Simulation summary

Mn3(PO4)2 (No. 14)
functional: HSE06
computed direct band gap: 4.88 eV

Hf3Sb (I-4)
functional: PBEsol
computed band gap: 0.0 eV

α-SrCN2 (Pnma)
functional: r2SCAN+rVV10
hole polaron level depth (ε_pol − E_VBM): 1.21 eV
self-trapping energy for holes: 0.39 eV

Dy2CdTe4 (Fd-3m)
functional: r2SCAN
modulus of rigidity: 15 GPa
E: 41 GPa

chalcopyrite AgGaTe2
functional: r2SCAN with spin-orbit coupling
ΔSO (r2SCAN+SOC): 0.682 eV
spin splitting at the top of the valence band with the r2SCAN meta-GGA: 14 meV
linear spin-splitting coefficient at the valence band maximum (r2SCAN): 0.44 eV Å
Rashba contribution to the spin texture at the valence band edge (r2SCAN): 0.00 %
uniaxial share of the spin texture around the valence band maximum, calculated with r2SCAN: 50 %

ScTa2Al4 (No. 139)
functional: r2SCAN, from the Fermi surface
mean plasma frequency: 3.91 eV

Fe5Al4Si (No. 123)
functional: r2SCAN
mean atomic volume: 12 Å³/atom

NaLi2Sb (Fm-3m)
functional: r2SCAN+rVV10
net magnetization: 0.0 Bohr magnetons per atom

Lu2B4O9 (No. 2)
functional: r2SCAN+rVV10
E_form: -3.1 eV per atom

Al17O21N3 (P1), neutral Al vacancy
functional: r2SCAN
vacancy-induced change in total magnetic moment: 1 μB

MnPt2Se6 (P-31m)
functional: r2SCAN+rVV10
modulus of rigidity: 25 GPa
E: 62 GPa

spinel CdSc2Se4
functional: HSE06
computed direct band gap: 1.37 eV
computed E_gap with SO coupling: 1.21 eV
density: 4.80 g/cm^3
E_hull (compound itself excluded from the hull): -5 meV per atom

Ca8Y7Bi8TiSe32 (No. 12)
functional: HSEsol
computed band gap: 1.5 eV

Ta4AlC3 MAX phase, (0001) face, slab: large
functional: RPBE
ΔE_O (RPBE): -1.871 eV

Fe64PdSi63 (Pm-3m)
functional: r2SCAN
mean atomic volume: 10 Å³/atom

α-ThSi2-type LaSi2 (I41/amd), no spin
functional: r2SCAN
E_form: -0.7 eV per atom
measured: LaSi2 (I41/amd): formation enthalpy -183 kJ/mol, or -0.633 eV/atom (298 K)

CaBi2Te4 (No. 166)
functional: HSE06
computed band gap: 1.4 eV

BaFeF5 (P212121)
functional: r2SCAN+rVV10
largest atomic magnetic moment: 3.96 μB
Js: 0.00 T
energy by which FM order is favored over the best competing order: -42 meV per magnetic atom

γ-Ba4Ta2O9 (No. 176), interstitial Fe atom
functional: r2SCAN
binding energy Eb of one inserted Fe atom: -3.30 eV
volume change on inserting one Fe atom: 12.4 Å^3
Δμ_tot of the cell upon incorporation of a single Fe atom: 2 μB

ScHf2Sn (No. 63)
functional: r2SCAN+rVV10
compression modulus: 105 GPa

BaAg2Ga (No. 166)
functional: r2SCAN
mean atomic volume: 27 Å³/atom

Lu2AsTe (No. 166)
functional: r2SCAN+rVV10
compression modulus: 80 GPa

Ta3Al (No. 63), (221) face
functional: r2SCAN+rVV10
work function Φ: 4.7 eV

Pm15ScSe8O48 (P1)
functional: HSE06
remark: 4f levels left out
computed band gap: 4.8 eV